DFT results

[DFT-PBE] Sc2InN3 in Immm: maximum first-shell In–neighbour separation r_max = 2.356 angstrom